| Crystal | Symmetry | Case | Method | Remark | Result |
|---|---|---|---|---|---|
| (001)-oriented polar orthorhombic Hf$_{0.5}$Zr$_{0.5}$O$_{2}$ (space group Pca2_1) between short-circuited oxygen-terminated RuO$_{2}$(100) electrodes | - | 8 cation planes thick, ordered alloy, rutile RuO2 strained to fit the film, abrupt single-domain model, polarization counted from cubic fluorite, with 1/2 N added for each outermost cation at its top interface, at the bottom electrode | LDA on r²SCAN+rVV10 geometries | the same calculation in r2SCAN+rVV10 missed its lab check; sensitive to spin; includes any change in the interface's bonding | Φ$_{n}$(P away from electrode) − Φ$_{n}$(P toward electrode) 1.50 eV |
| wurtzite GaN | P63mc | Li on Ga's site next to Si on Ga's site, charge 0, spin 1/2, about Cs symmetry, nucleus: N with 3 Ga at 1.94 Å, with the most spin | DD-PBE0 on HSE06 geometries | - | ¹⁴N isotropic hyperfine coupling constant 26.4 MHz; axial part b of the ¹⁴N hyperfine interaction (A∥ = a$_{iso}$ + 2b) 35.3 MHz; ¹⁴N nuclear quadrupole coupling constant 4.11 MHz; local spin population from Voronoi analysis 0.758 electrons |
| an extra Y atom in organosilicate glass (SiCOH) with one methyl group to three Si | - | mean over cells' lowest sites | r2SCAN | not checked against measurements; the glass is a bond-switching model | (2+/+) level relative to the valence band maximum 1.78 eV; (+/0) level relative to the valence band maximum 4.60 eV |
| clean TiC(100) surface with an adsorbed Pt_5 cluster | - | best structure from the search, no reaction with the substrate | RPBE | the same calculation in r2SCAN+rVV10 missed its lab check; a larger cell may hold a lower, longer shape | average adatom–adatom binding energy per atom of the cluster, isolated-adatom reference (positive = attractive) 0.54 eV; energy to remove one atom from the cluster as an isolated adatom 1.05 eV; excess energy per atom relative to the bulk metal 0.35 eV; mean adsorption energy per atom relative to free atoms (positive = exothermic) 4.47 eV; ΔE of fission into supported clusters of size 3 and 2 1.16 eV |
| bond-breaking step RuOF$_{4}$* → RuOF$_{3}$* + F* on hydrogen-precovered ruthenium (0001), 11.8 H nm⁻² | - | supercell area of 1.02 nm² | rev-vdW-DF2 | this method missed its lab check on clean surfaces' barriers | energy barrier for the surface reaction from the adsorbed initial state 0.09 eV; E$_{TS}$ relative to the gas-phase reactant -2.97 eV; change in transition-state energy from the clean surface, with both energies relative to the gas 1.40 eV |
| the aqueous oxidation of the Ge-Si bond of GeH2(SiH3)-SiH3 (a cluster model of SiGe) by H2O2 with H3O⁺ | - | 3 further explicit waters, etchant at 1 mol/L, its parts already together, one-step oxidation | LC-ωPBE-D3(BJ)/SMD//B3LYP-D4 | this method missed its lab check; ωB97M-V's barriers for Ge and SiGe are far above those from measured etch rates | overall free-energy barrier ΔG‡ (25 °C, largest climb from the reactants or any earlier minimum) 145.8 kJ mol⁻¹; log10 of the reaction rate per bond in 1/s from the Eyring equation at 25 °C with the preassociated etchant complex at 1 M -12.7 |
| initially bare α-MoO3(010), after replacing 5.4 O per nm² by S | - | 1.29 nm² cell | RPBE//r²SCAN+rVV10 | the slab may be too thin | change in the vacuum level from the unmodified surface, with potentials aligned deep in the slab -0.78 eV |
| HfO$_{2}$($\bar{1}$11) (monoclinic, hydroxylated, terminal OH 2.3/nm², bridging OH 2.3/nm²) | - | band of the antisymmetric In-C stretch of CH3 bonded to In (one mode per cell) at the reacting site after the step O-H* + InMe3 → O-InMe2* + CH4, 1.3 nm² surface cell | PBEsol | not checked against measurements; another conformer than in r2SCAN+rVV10; noisy force constants; the product may have lower forms; rough, from few k-points | in-plane infrared intensity I$_{x}$ + I$_{y}$ per cell 90 km/mol |